Cr3PtN (Pm-3m); BEEF-vdW (remark: not the ground state; doubtful); formation enthalpy -0.25 eV per atom
CaVZnF6 (P312, no. 149); r2SCAN+D3(BJ); formation enthalpy -3.26 eV per atom
CaZnGe (F-43m, no. 216); WC; formation enthalpy -0.39 eV per atom
GeSi11 (P-4m2, no. 115); TPSS (remark: doubtful: it includes the strain energy of another functional's geometry); formation enthalpy 0.01 eV per atom